Computed values

DFT-PBEsol run on Hf2NbB4N in P6_3/mmc, No. 194 finished: PBEsol (∂P/∂T)_V at 300 K = 4.45 MPa/K
DFT-PBEsol run on Li10Ca2O7 in P-3m1 finished: PBEsol (∂P/∂T)_V at 300 K = 5.15 MPa/K
DFT-PBEsol run on LiLaB2O5 in C2221 finished: PBEsol (∂P/∂T)_V at 300 K = 3.00 MPa/K
DFT-PBEsol run on EuRhH3 in Pm-3m, No. 221 finished: PBEsol (∂P/∂T)_V at 300 K = 2.86 MPa/K
DFT-PBEsol run on AcTaO4 in C2/c, No. 15 finished: PBEsol (∂P/∂T)_V at 300 K = 3.77 MPa/K
DFT-PBEsol run on Cd2(CN2)F2 in P2/m, No. 10 finished: PBEsol (∂P/∂T)_V at 300 K = 0.93 MPa/K
DFT-PBEsol run on U2Mo3Si4 in P21/c finished: PBEsol (∂P/∂T)_V at 300 K = 2.92 MPa/K
DFT-PBEsol run on SrAs2O6 in P-31m, No. 162 finished: PBEsol (∂P/∂T)_V at 300 K = 1.98 MPa/K
DFT-PBEsol run on SrCd2Si2 in I4/mmm, No. 139 finished: PBEsol (∂P/∂T)_V at 300 K = 3.13 MPa/K
DFT-PBEsol run on Li2RhCdIn in R-3m, No. 166 finished: PBEsol (∂P/∂T)_V at 300 K = 3.54 MPa/K
DFT-PBEsol run on Cs2ZnSiS4 in C2, No. 5 finished: PBEsol (∂P/∂T)_V at 300 K = 1.72 MPa/K
DFT-PBEsol run on ScPtGe in Pnma, No. 62 finished: PBEsol (∂P/∂T)_V at 300 K = 3.72 MPa/K
DFT-PBEsol run on Y2ZrO5 in P2_1/m, No. 11 finished: PBEsol (∂P/∂T)_V at 300 K = 3.88 MPa/K
DFT-PBEsol run on NaHoO2 in R-3m, No. 166 finished: PBEsol (∂P/∂T)_V at 300 K = 3.90 MPa/K
DFT-PBEsol run on Mg4Zr5Ni6 in Amm2 finished: PBEsol (∂P/∂T)_V at 300 K = 3.42 MPa/K
DFT-PBEsol run on Pd3Ag2HgTe2 in Pmma, No. 51 finished: PBEsol (∂P/∂T)_V at 300 K = 5.34 MPa/K